Calculated properties

When the Σ5 (210)[001] symmetrical tilt grain boundary of CsCl-type NiAl with interstitial fluorine (1.36 solute atoms per nm²) is calculated with r2SCAN + Landauer transport (remark: this method missed its lab check on pure metals' clean boundaries; may not be converged), the impurity-induced excess boundary resistance (resistance × area) is 0.143 fΩ m², the RA product is 0.960 fΩ m², the mean electron reflectance is 49.4 % and the Landauer G/A is 0.5146 ×10¹⁵ S/m².
When the tungsten-containing Σ = 3 (111)[1-10] symmetrical tilt (coherent twin) boundary in face-centred cubic Cu (substituting for Cu, 1.51 solute atoms per nm²) is calculated with r2SCAN + Landauer transport (remark: this method missed its lab check on pure metals' clean boundaries; the solute hardly binds there; the solute's site lies off the boundary plane; may not be converged), the impurity-induced excess boundary resistance (resistance × area) is 0.488 fΩ m², the RA product is 0.513 fΩ m², the mean electron reflectance is 36.4 % and the Landauer G/A is 0.7095 ×10¹⁵ S/m².
We ran PBEsol + Landauer transport on C at the symmetric tilt GB in hcp Ru with boundary plane (11-21) and tilt axis [1-100] (interstitial, 1.19 solute atoms per nm²) (remark: the same calculation in r2SCAN missed its lab check on pure metals' clean boundaries) and found that its impurity-induced excess boundary resistance (resistance × area) is 0.075 fΩ m², its RA product is 0.473 fΩ m², its mean electron reflectance is 42.4 % and its Landauer G/A is 0.8980 ×10¹⁵ S/m².
We ran r2SCAN + Landauer transport on F solute at the Rh Σ5(210)[001] STGB (fcc) (interstitial, 1.24 solute atoms per nm²) (remark: this method missed its lab check on pure metals' clean boundaries; may not be converged) and found that its impurity-induced excess boundary resistance (resistance × area) is 0.037 fΩ m², its RA product is 0.347 fΩ m², its mean electron reflectance is 44.9 % and its Landauer G/A is 1.296 ×10¹⁵ S/m².
We ran r2SCAN + Landauer transport on Ti solute at the Σ5 (210)[001] STGB in bcc Mo (substituting for Mo, 1.13 solute atoms per nm²) (remark: this method missed its lab check on pure metals' clean boundaries; the solute hardly binds there; the solute's site lies off the boundary plane; may not be converged) and found that its impurity-induced excess boundary resistance (resistance × area) is 0.034 fΩ m², its RA product is 0.980 fΩ m², its mean electron reflectance is 54.3 % and its Landauer G/A is 0.5540 ×10¹⁵ S/m².